First-principles data

compound & system & theory & Ru–C separation for the bond that undergoes scission in the reaction [Å] & Ru-C Mayer bond order (bond broken by the reaction) & H–P separation for the bond that undergoes scission in the reaction [Å] & H-P Mayer bond order (bond broken by the reaction) & distance between the Ru and P atoms that become bonded in the reaction [Å] & Mayer bond order of the new Ru–P bond made by the reaction \\
\hline
the product complex of the gas-phase protolysis RuCp2 + PH3 → Ru(PH2)Cp + CpH & singlet & ωB97X-D3(BJ) & 2.12 & 2.39 & 2.42 & 0.00 & 2.42 & 0.83 \\